compound; space group; method; rigidity modulus [GPa]; Young's modulus [GPa]; Poisson ratio; ρ [g/cm3]; bulk modulus [GPa]; universal anisotropic index
rhombohedral Pd2ZnIn4 intermetallic; R-3m, No. 166; r2SCAN; 17.0; 47.3; 0.39; 8.19; 73.1; 1.3
tetragonal tantalum gallium boride (Ta5GaB2); I4/mcm, No. 140; r2SCAN; 156; 384; 0.23; 14.5; 236; 0.06